Computed values

compound; space group; theory; remark; result
Sc2Se3; R-3; DFT (r2SCAN); -; hole effective mass (harmonic mean over directions) 0.350 m_0
tetragonal LiNiBr₄; #82; r2SCAN+rVV10; "not the ground state; doubtful: it relaxed to a cell whose proportions differ from the given one's by over 8%"; "hole effective mass (harmonic mean over directions) 1.046 m_0; highest spin magnetic moment among all atomic sites 1.706 μ_B"